At the LAK on r²SCAN geometries level, a Zn atom (bonded to 5 O; 3.78 Å from the defect) at an O vacancy (charge +2; the missing O was bonded to 3 In and 1 Ga; nearest metals Ga at 2.2 Å, In at 2.2 Å, In at 2.3 Å, In at 2.6 Å and Ga at 3.4 Å) in amorphous form of InGaZnO4 (remark: such values missed their lab check; a learned potential made the glass) shows a C_Q(⁶⁷Zn) of -12.1 MHz.